Computed values

1. LaY2O4 (space group R-3m): DFT-r2SCAN modulus of rigidity (G) 53 GPa, Young modulus 141 GPa
2. Sr7SnN6 (space group Pbcn): DFT-r2SCAN modulus of rigidity (G) 37 GPa, Young modulus 92 GPa
3. Ta2ReB2 (space group Pmmn): DFT-PBEsol modulus of rigidity (G) 206 GPa, Young modulus 510 GPa
4. PrC16Br2 (space group Imma): r2SCAN+rVV10 modulus of rigidity (G) 62 GPa, Young modulus 149 GPa